When CaFe$_{2}$O$_{12}$Si$_{4}$ [C2] is calculated with r2SCAN+U, the incompressibility is 120 GPa.

When LiAg7Al8S16 [I-4] is calculated with r²SCAN, the ΔH$_{f}$ is -0.99 eV per atom.

We ran r²SCAN on O$_{4}$SbSc [P2/c] and found that its magnetic moment is 0.00 μB per atom.

We ran r²SCAN on a neutral carbon vacancy defect ($\mathrm{v_{C}}$) in C$_{4}$Nb$_{5}$Ti [C2/m] and found that its change in total supercell magnetisation on introducing a vacancy is 0.00 Bohr magnetons.

When MgPdZn$_{2}$ [Fm-3m] is calculated with r²SCAN, the ρ$_{calc}$ is 7.29 g cm⁻³, the energy relative to the most stable decomposition products is 82 meV/atom, the E$_{coh}$ is 2.56 eV per atom and the electronic density of states at the Fermi level N(E$_{F}$) is 0.27 per eV per atom.

When AgPd$_{9}$Ta$_{2}$ [I4/mmm] is calculated with r²SCAN, the incompressibility is 195 GPa.

When Ge3As2Te6 [R-3m] is calculated with HSE06+D3, the atomic volume is 25.4 A^3/atom.

We ran r2SCAN+U on NiMnP2O7 [C2] and found that its ρ$_{calc}$ is 3.97 g cm⁻³ and its energy relative to the most stable decomposition products is 0 meV/atom.